Ge replacing Hf near the interface of an amorphous HfO2 layer on amorphous SiO2, site in the amorphous HfO2 film, 0.1 Å off interface 2, CN = 7 (O) by hybrid DFT (HSE06) (remark: one site in one model; the glass itself may hold the carrier; includes a wider rearrangement of the stack; involves a charge at which the stack's own anions bond to each other; this method missed its lab check; includes rebonding) -> mass-weighted displacement ΔQ between the charge states (+2/0) 16.2 amu^½ Å
rutile TiO2 in P42/mnm, Au on Ti's site, net spin 1 μB at charge 0 and 0 μB at charge -1, in a metastable form at charge 0 and -1 by HISS (remark: one charge is never the lowest (negative U); depends on the cell's size; a lower state was found) -> mass-weighted displacement ΔQ between the charge states (0/-1) 2.09 amu^½ Å, largest displacement of an atom between the charge states (0/-1) 0.26 Å
α-quartz SiO2, phosphorus–vacancy defect pair (PSi–VSi), spin state with total moment 0 μB for defect charge -1 and 1 μB for defect charge -2 by DFT (r2SCAN) (remark: one charge is never the lowest (negative U)) -> mass-weighted displacement ΔQ between the charge states (-1/-2) 9.08 amu^½ Å, largest displacement of an atom between the charge states (-1/-2) 1.04 Å